We ran r²SCAN on the (10-10) surface of TcAlC2 (P63/mmc) and found that its WF is 4.23 eV.

We ran r2SCAN+rVV10 on NH4CrI3 (Cc) and found that its atomic volume is 20.8 Å^3/atom.

We ran r2SCAN+rVV10 on Ni3GeS5 (P-1) and found that its mass density is 4.66 g/cm³, its energy relative to competing phases is 15 meV/atom, its cohesive energy E_c is 4.26 eV/atom and its total density of states (TDOS) at E_F is 0.05 per eV per atom.

When MnNb2N3 (P-62m) is calculated with r²SCAN, the magnetization M is 0.00 μ_B/atom.